{"formula": "Ir2Mg3Si", "sg": "Fd-3m", "xc": "r2SCAN meta-GGA", "formation energy from the elements [eV/atom]": -0.6}